Computed values

At the r2SCAN level, an O atom (bonded to 2 In and 1 Ga; to 2 In, 1 Ga and 1 Zn without the defect; 2.88 Å from the defect) at an O vacancy holding one H (charge +1; as H on metal; the missing O was bonded to 1 In, 2 Ga and 1 Zn; nearest metals Zn at 2.0 Å, Ga at 2.2 Å, In at 2.3 Å, Zn at 3.3 Å and Ga at 3.4 Å) in amorphous InGaZnO4 (remark: such values missed their lab check; a learned potential made the glass; includes a lasting rearrangement of the glass; the sign means little, as η is near 1) shows a ¹⁷O C_Q of -2.34 MHz and an asymmetry parameter η of the electric field gradient tensor of 0.90.